Calculated properties

Ir(C2H5)(CO)3* dissociation into Ir(CO)3* and C2H5* on Ir(111) / rev-vdW-DF2 / length of the breaking Ir-C bond in the transition state: 2.26 Å / imaginary frequency of the transition state (magnitude, rigid slab): 310 cm⁻¹ / net charge on the adsorbate at the saddle point (Bader partitioning): -0.58 e / zero-point energy contribution to the forward activation barrier: -0.08 eV
cyclohexa-1,3-diene on Ru(0001) pre-covered with CH2CHCHCH2 at 2.0 per nm², 1.02 nm² cell, chd: 1,3-cyclohexadiene / rev-vdW-DF2 / q_Bader(ads): -0.43 e / Δφ on adsorption: -0.37 eV / top harmonic vibrational frequency of the adsorbed species: 3039 cm⁻¹
(10-10) surface of LaCl3, reaction LaH* + Cl* + H2(g) → LaH2* + HCl(g) at a top La atom (originally bonded to 8 Cl), 1.96 nm^2 surface supercell / r²SCAN+rVV10 (remark: not checked against measurements) / ΔE_rxn for the ligand-uptake step: 2.31 eV
Ni1 Si1 [Pnma, No. 62], substrate-free layer, 1.11 nm thick, parallel to the (001) plane, 16 atomic layers thick, terminated on each side by Si 0.59 Å above the next Ni plane before relaxation, ordered top-side Cl adsorption at 5.9×10¹⁴ atoms/cm², [010] transport at 300 K / PBEsol on rescaled r²SCAN geometries (remark: not checked against measurements) / conductance per unit width in the ballistic limit: 8.51 G₀/nm / Sharvin conductance per unit area: 0.593 ×10¹⁵ S/m² / ballistic conductance per area normalized to the bulk value: 1.03 / CRTA conductivity divided by the bulk value at identical τ: 0.859 / fraction of the adsorbate-free film's ballistic conductance along the same lattice direction: 1.12